Au at infinite dilution in CsCl-type TiRu was studied in DFT-r2SCAN, where its heat of solution of gold on the ruthenium sublattice equals 0.13 eV, its solution energy of Au on the Ru site at saturation equals 1.00 eV, its change in supercell volume on replacing one ruthenium atom with gold equals 4.2 Å^3 and its binding energy between a vacancy and substitutional gold on the ruthenium site equals 0.38 eV.